HSE predicts that Ti3Os (space group Immm) (remark: without LO-TO splitting) has a highest optical phonon frequency at Γ of 292 cm-1.
GGA-PBEsol gives Ti6Nb2VZn3 (space group Cmmm) (remark: without LO-TO splitting) a highest optical phonon frequency at Γ of 258 cm-1.
DFT-LDA gives BaSrGe (space group F-43m) (remark: without LO-TO splitting) a highest optical phonon frequency at Γ of 110 cm-1.
PET-OMAD-S (machine-learned potential) gives SnGeSi6 (space group P-42m) (+2.4% (001) biaxial strain) (remark: without LO-TO splitting) a highest optical phonon frequency at Γ of 452 cm-1.
r2SCAN+rVV10 predicts that Ge2MnSe4 (space group R-3m) (external pressure of 2 GPa) (remark: without LO-TO splitting) has a highest optical phonon frequency at Γ of 265 cm-1.
PET-OMat-S (machine-learned potential) predicts that Li2SrS2 (space group P-3m1) (remark: without LO-TO splitting) has a highest optical phonon frequency at Γ of 388 cm-1.
r²SCAN gives Pt2IrSi3 (space group P4/mmm) (remark: without LO-TO splitting) a highest optical phonon frequency at Γ of 317 cm-1.
r2SCAN+D3(BJ) predicts that WSeCl4 (space group P-1) (at the lattice parameters of WSCl4) (remark: without LO-TO splitting) has a highest optical phonon frequency at Γ of 388 cm-1.
MACE-MPA-0 (machine-learned potential) gives Ga4AlSb4As (space group I-4m2) (remark: without LO-TO splitting) a highest optical phonon frequency at Γ of 295 cm-1.
GGA-PBEsol gives InAl2BP4 (space group R3m) (remark: without LO-TO splitting) a highest optical phonon frequency at Γ of 717 cm-1.
r²SCAN gives orthorhombic RuB2 (+1.5% shear deformation between [001] and [100]) (remark: without LO-TO splitting) a highest optical phonon frequency at Γ of 833 cm-1.
r²SCAN gives wurtzite MgSe (space group P63mc) (+1% (0001) biaxial strain) (remark: without LO-TO splitting) a highest optical phonon frequency at Γ of 289 cm-1.
PET-OMat-S (machine-learned potential) predicts that PbSiGe2 (space group C2/m) (+3% [010] uniaxial strain, lateral dimensions fixed) (remark: without LO-TO splitting) has a highest optical phonon frequency at Γ of 337 cm-1.
r²SCAN predicts that WPtHg (space group P4/nmm) (at the lattice parameters of WPtAg) (remark: without LO-TO splitting) has a highest optical phonon frequency at Γ of 228 cm-1.
PET-OMat-S (machine-learned potential) predicts that AuBiIn (space group F-43m) (remark: without LO-TO splitting) has a highest optical phonon frequency at Γ of 88 cm-1.
B3LYP gives BeHgCd2S4 (space group R3m) (remark: without LO-TO splitting) a highest optical phonon frequency at Γ of 604 cm-1.
GGA-PBEsol predicts that NaSr2LaSe4 (space group P2/m) (-1% (001) biaxial strain) (remark: without LO-TO splitting) has a highest optical phonon frequency at Γ of 181 cm-1.
PET-OMat-S (machine-learned potential) predicts that Ti2AlSn (space group I-4m2) (remark: without LO-TO splitting) has a highest optical phonon frequency at Γ of 297 cm-1.
GGA-PBEsol predicts that La3Se2SF3 (space group R32) (remark: without LO-TO splitting) has a highest optical phonon frequency at Γ of 341 cm-1.
MACE-MPA-0 (machine-learned potential) gives VMoP2 (space group P-3m1) (remark: without LO-TO splitting) a highest optical phonon frequency at Γ of 429 cm-1.
r²SCAN gives InBAl2Sb4 (space group I-4) (remark: without LO-TO splitting) a highest optical phonon frequency at Γ of 503 cm-1.
r²SCAN gives AlPt2In (space group Pmm2) (remark: without LO-TO splitting) a highest optical phonon frequency at Γ of 312 cm-1.
HSE predicts that SrPdCd4 (space group P-6m2) (remark: without LO-TO splitting) has a highest optical phonon frequency at Γ of 175 cm-1.
HSE predicts that CdHg2ZnTe4 (space group P-4m2) (+1% (110) biaxial strain) (remark: without LO-TO splitting) has a highest optical phonon frequency at Γ of 173 cm-1.
GGA-PBEsol gives Ag2BC2 (space group I4/mmm) (remark: without LO-TO splitting) a highest optical phonon frequency at Γ of 1463 cm-1.
GGA-PBEsol gives Ba3SrTa2O9 (space group P-3m1) (+2% biaxial strain in the (0001) plane) (remark: without LO-TO splitting) a highest optical phonon frequency at Γ of 819 cm-1.
MACE-MPA-0 (machine-learned potential) gives Ti3RuCu4 (space group P4/mmm) (remark: without LO-TO splitting) a highest optical phonon frequency at Γ of 296 cm-1.
GGA-PBEsol gives K2PtP2 (space group Cmcm) (remark: without LO-TO splitting) a highest optical phonon frequency at Γ of 492 cm-1.
GGA-PBEsol gives ZrNiCu (space group I4mm) (remark: without LO-TO splitting) a highest optical phonon frequency at Γ of 242 cm-1.
MACE-MPA-0 (machine-learned potential) predicts that InGa2BN4 (space group Pm) (remark: without LO-TO splitting) has a highest optical phonon frequency at Γ of 871 cm-1.
SevenNet-l3i5+D3(BJ) (machine-learned potential) predicts that BiTeF (space group P63mc) (remark: without LO-TO splitting) has a highest optical phonon frequency at Γ of 187 cm-1.
HSE predicts that Be3HgTe4 (space group P-43m) (remark: without LO-TO splitting) has a highest optical phonon frequency at Γ of 478 cm-1.